Computed values

Compound	Symmetry	Theory	Spin magnetization μ₀M [T]	experimental value
HgCr2Se4	Fd-3m	r²SCAN+SOC	0.44	saturation moment per atom = 0.8 μB (spinel)
silver aluminum chromium selenide (AgAlCr₄Se₈)	F-43m	r²SCAN+SOC	0.46	-
VIrAl2	Fm-3m	r²SCAN+SOC	0.58	-
Co	P4₁32	r²SCAN+SOC	1.94	Co (P63/mmc): saturation magnetisation = 1.759 T (300 K)
molybdenum cobalt platinum nitride (Mo₃CoPtN)	P2₁3	r²SCAN+SOC	0.23	-
Ti2Co3Ni	R-3m	r²SCAN+SOC	0.44	-
LaMgNi4	F-43m	r²SCAN+SOC	0.10	-
intermetallic Fe₇Ni	Im-3m	r²SCAN+SOC	2.48	-